Calculated properties

Formula & Space group & System & Theory & Remark & Result \\
\hline
monoclinic HfO2 & - & V_{O}–Ti_{Hf} complex, lowest-energy configuration for each charge state & DD-r²SCAN & the supercell may bias an open shell's anisotropy; not checked against measurements & lowest principal value of the elastic dipole (positive if it expands the crystal) (charge +1, Fermi level at the valence band top) -9.7 eV; middle principal value of the elastic dipole (positive if it expands the crystal) (charge +1, Fermi level at the valence band top) -3.3 eV; highest principal value of the elastic dipole (positive if it expands the crystal) (charge +1, Fermi level at the valence band top) -1.1 eV \\
baddeleyite (ZrO2) & - & Y_{Zr}–Ti_{Zr} complex, lowest-energy configuration for each charge state & DD-r²SCAN & not checked against measurements & lowest principal value of the elastic dipole (positive if it expands the crystal) (charge -1, Fermi level at the valence band top) -3.4 eV; middle principal value of the elastic dipole (positive if it expands the crystal) (charge -1, Fermi level at the valence band top) 2.8 eV; highest principal value of the elastic dipole (positive if it expands the crystal) (charge -1, Fermi level at the valence band top) 8.2 eV \\
alpha-Al2O3 & #167 & Zr_{Al}–Zn_{Al} complex, lowest-energy configuration for each charge state & r²SCAN & the supercell may bias an open shell's anisotropy; not checked against measurements & lowest principal value of the elastic dipole (positive if it expands the crystal) (charge -1, Fermi level at the valence band top) 20.2 eV; middle principal value of the elastic dipole (positive if it expands the crystal) (charge -1, Fermi level at the valence band top) 31.1 eV; highest principal value of the elastic dipole (positive if it expands the crystal) (charge -1, Fermi level at the valence band top) 35.3 eV \\